formula	theory	remark	result
(In$_{2}$O$_{3}$)$_{0.429}$(SiO$_{2}$)$_{0.429}$(ZnO)$_{0.143}$ glass	r²SCAN+rVV10	a learned potential made the glass	density 5.514 g/cm³; tensile modulus 90.8 GPa; mean number of nearest neighbours around a cation 5.07; mean bond length ⟨d⟩ 2.024 Å; energy of formation from the elements -2.18 eV/atom
glassy Co$_{69}$Fe$_{16}$B$_{15}$ (at.%)	r2SCAN	a learned potential made the glass	density 8.306 g/cm³; mean coordination 12.4; mean bond length ⟨d⟩ 2.452 Å; energy of formation from the elements 0.0323 eV/atom
(SiO$_{2}$)$_{0.477}$(SrO)$_{0.28}$(ZrO$_{2}$)$_{0.207}$(Al$_{2}$O$_{3}$)$_{0.036}$ glass	r²SCAN with HSE06's shift	a learned potential made the glass	calculated Tauc-plot optical bandgap 5.66 eV; refractive index at 633 nm 1.701
Ge$_{11}$Sb$_{33}$Te$_{31}$S$_{25}$ glass (at.%)	r²SCAN with HSE06's shift	a learned potential made the glass	refractive index at 1550 nm 4.275
Al$_{0.34}$Y$_{0.34}$Si$_{0.32}$O$_{0.99}$N$_{0.45}$ glass	r2SCAN	a learned potential made the glass	total dielectric constant (electronic + ionic) 12.0
Si$_{46}$N$_{28}$H$_{15}$C$_{11}$ glass (2.765 g/cm3)	r²SCAN with HSE06's shift	a learned potential made the glass; this method failed a lab check: refractive index	refractive index at 633 nm 2.656
Si$_{54}$N$_{40}$C$_{6}$ glass (2.548 g/cm3)	r²SCAN+rVV10	a learned potential made the glass	tensile modulus 182 GPa; mean bond length ⟨d⟩ 1.905 Å; energy of formation from the elements -0.591 eV/atom; hydrostatic stress (compression positive) -6.2 GPa
Sn$_{6}$Ge$_{20}$Sb$_{31}$Te$_{43}$ glass (at.%)	r²SCAN with HSE06's shift	a learned potential made the glass; this method failed a lab check: Tauc gap, between like materials	calculated Tauc-plot optical bandgap 0.374 eV
(Ta$_{2}$O$_{5}$)$_{0.429}$(SiO$_{2}$)$_{0.314}$(TiO$_{2}$)$_{0.257}$ glass	r²SCAN+rVV10	a learned potential made the glass	density 5.770 g/cm³; tensile modulus 79.5 GPa; mean number of nearest neighbours around a cation 5.05; mean bond length ⟨d⟩ 1.872 Å; energy of formation from the elements -3.04 eV/atom
Sb$_{51}$S$_{49}$ glass (at.%)	r²SCAN with HSE06's shift	a learned potential made the glass	refractive index at 1550 nm 3.398
amorphous Nb61Si29Te10 oxide	r2SCAN	a learned potential made the glass	total dielectric constant (electronic + ionic) 14.6
Al$_{0.6}$Si$_{0.4}$O$_{1.02}$N$_{0.46}$ glass	r²SCAN+rVV10	a learned potential made the glass	density 3.014 g/cm³; tensile modulus 166 GPa; mean number of nearest neighbours around a cation 4.24; mean bond length ⟨d⟩ 1.777 Å; energy of formation from the elements -2.47 eV/atom
Ge$_{13}$Sb$_{35}$Se$_{16}$S$_{36}$ glass (at.%)	r²SCAN with HSE06's shift	a learned potential made the glass	refractive index at 1550 nm 3.162
amorphous Si82Mg12Ge6 oxide	r²SCAN with HSE06's shift	a learned potential made the glass	calculated Tauc-plot optical bandgap 6.04 eV; refractive index at 633 nm 1.504
glassy Fe$_{56}$Nb$_{19}$Zr$_{10}$P$_{15}$ (at.%)	r2SCAN	a learned potential made the glass	density 7.336 g/cm³; mean coordination 12.0; mean bond length ⟨d⟩ 2.709 Å; energy of formation from the elements -0.175 eV/atom
HfO$_{2}$-ZrO$_{2}$ glass (molar ratio 58:42)	r²SCAN with HSE06's shift	a learned potential made the glass	calculated Tauc-plot optical bandgap 5.17 eV; refractive index at 633 nm 2.151
amorphous Al49Hf39La12 oxide	r²SCAN with HSE06's shift	a learned potential made the glass	calculated Tauc-plot optical bandgap 5.97 eV; refractive index at 633 nm 1.910
amorphous Si59Zr24B17 oxide	r2SCAN	a learned potential made the glass	total dielectric constant (electronic + ionic) 6.21
(La$_{2}$O$_{3}$)$_{0.446}$(Al$_{2}$O$_{3}$)$_{0.339}$(SiO$_{2}$)$_{0.214}$ glass	r2SCAN	a learned potential made the glass	form. energy -3.41 eV/atom
Hf$_{0.58}$Al$_{0.42}$O$_{1.07}$N$_{0.48}$ glass	r2SCAN	a learned potential made the glass	total dielectric constant (electronic + ionic) 17.0
amorphous Ge16Ag13Te42Se29	r²SCAN+rVV10	a learned potential made the glass	density 5.676 g/cm³; tensile modulus 24.0 GPa; mean coordination 3.12; mean bond length ⟨d⟩ 2.670 Å; energy of formation from the elements -0.0186 eV/atom
(ZrO$_{2}$)$_{0.837}$(Sc$_{2}$O$_{3}$)$_{0.128}$(Al$_{2}$O$_{3}$)$_{0.035}$ glass	r²SCAN with HSE06's shift	a learned potential made the glass	calculated Tauc-plot optical bandgap 5.04 eV; refractive index at 633 nm 2.178
Hf$_{0.51}$Zr$_{0.29}$Lu$_{0.12}$Si$_{0.08}$O$_{1.2}$N$_{0.49}$ glass	r2SCAN	a learned potential made the glass	total dielectric constant (electronic + ionic) 23.2
glassy Co$_{60}$Al$_{20}$Cr$_{9}$B$_{11}$ (at.%)	r2SCAN	a learned potential made the glass	density 6.999 g/cm³; mean coordination 12.3; mean bond length ⟨d⟩ 2.502 Å; energy of formation from the elements -0.0296 eV/atom
(HfO$_{2}$)$_{0.701}$(Ta$_{2}$O$_{5}$)$_{0.24}$(La$_{2}$O$_{3}$)$_{0.058}$ glass	r²SCAN with HSE06's shift	a learned potential made the glass	calculated Tauc-plot optical bandgap 4.95 eV; refractive index at 633 nm 2.119
(HfO$_{2}$)$_{0.54}$(Al$_{2}$O$_{3}$)$_{0.241}$(La$_{2}$O$_{3}$)$_{0.219}$ glass	r²SCAN+rVV10	a learned potential made the glass	density 6.607 g/cm³; tensile modulus 117 GPa; mean number of nearest neighbours around a cation 5.90; mean bond length ⟨d⟩ 2.172 Å; energy of formation from the elements -3.59 eV/atom
(Al$_{2}$O$_{3}$)$_{0.418}$(TiO$_{2}$)$_{0.582}$ glass	r²SCAN with HSE06's shift	a learned potential made the glass	calculated Tauc-plot optical bandgap 4.22 eV; refractive index at 633 nm 2.000
amorphous Ta66Al34 oxide	r2SCAN	a learned potential made the glass	total dielectric constant (electronic + ionic) 15.3
Si$_{24}$Se$_{76}$ glass (at.%)	r²SCAN with HSE06's shift	a learned potential made the glass	refractive index at 1550 nm 2.206
amorphous In53Ge25Si13Sn9 oxide	r²SCAN+rVV10	a learned potential made the glass	density 5.689 g/cm³; tensile modulus 92.4 GPa; mean number of nearest neighbours around a cation 5.10; mean bond length ⟨d⟩ 2.012 Å; energy of formation from the elements -1.94 eV/atom
Ta$_{2}$O$_{5}$–TiO$_{2}$ glass (61.3 mol% Ta$_{2}$O$_{5}$, 38.7 mol% TiO$_{2}$)	r²SCAN with HSE06's shift	a learned potential made the glass	calculated Tauc-plot optical bandgap 4.32 eV; refractive index at 633 nm 2.173
(Ta$_{2}$O$_{5}$)$_{0.55}$(TiO$_{2}$)$_{0.326}$(GeO$_{2}$)$_{0.124}$ glass	r2SCAN	a learned potential made the glass	total dielectric constant (electronic + ionic) 19.6